We ran r2SCAN meta-GGA on Ni at the Σ7 (21-30)[0001] STGB in hcp Ru (on Ru sites, solute coverage 3.28 atoms/nm²) (remark: the solute changed the boundary's structure) and found that its minimum Ni-Ru internuclear distance is 2.36 Å, its Bader charge on the nickel solute is -0.03 e and its extra boundary-normal displacement of the grains compared with the clean boundary (positive = expansion) is -0.17 Å.